First-principles data

- monoclinic Ni7Zn3 (C2/m): DFT (PBEsol) a-axis length 12.72 angstrom, b-axis length 3.584 angstrom, lattice parameter c 4.969 angstrom, ρ_calc 9.163 g/cc, mean nearest-neighbour distance 2.454 angstrom, interaxial angle β in the conventional cell 103.8 degrees
- trigonal PbCd2STe2 (P3m1): hybrid DFT (HSE06) a-axis length 4.674 angstrom, lattice parameter c 11.31 angstrom, ρ_calc 5.583 g/cc, mean nearest-neighbour distance 2.749 angstrom, minimum distance between any two atoms 2.558 angstrom
- tetragonal Ba7Bi3O2 (I4/mmm), Sn(Bi) (9-fold site), sublattice concentration 1/6: DFT (r2SCAN) a-axis length 5.358 angstrom, lattice parameter c 29.96 angstrom, avg. dopant–NN distance (9 neighbors) 3.691 angstrom, volume change per atom 0.805 %
- YPdZn4 (F-43m), Ta substituting for Y, 1 in 4: DFT (r2SCAN) a-axis length 7.223 angstrom, avg. dopant–NN distance (16 neighbors) 2.964 angstrom, volume change per atom -2.791 %
- tetragonal Zr3Zn4Se (I4/mcm): DFT (r2SCAN) a-axis length 7.382 angstrom, lattice parameter c 10.31 angstrom
- hexagonal Ti3Cu4Ge2 (P-62m): DFT (r2SCAN) a-axis length 6.159 angstrom, lattice parameter c 3.832 angstrom, ρ_calc 7.163 g/cc, mean nearest-neighbour distance 2.446 angstrom, minimum distance between any two atoms 2.387 angstrom
- trigonal Pt2BiTe3 (P-3m1), Sb(Bi), sublattice concentration 1/6: DFT (r2SCAN) a-axis length 8.166 angstrom, lattice parameter c 5.379 angstrom, avg. dopant–NN distance (3 neighbors) 2.741 angstrom, volume change per atom -0.600 %
- monoclinic InAu5Sb2 (P21/m), Pb(In), sublattice concentration 1/4: DFT (r2SCAN) a-axis length 4.888 angstrom, b-axis length 12.21 angstrom, lattice parameter c 6.051 angstrom, avg. dopant–NN distance (3 neighbors) 3.117 angstrom, volume change per atom 1.418 %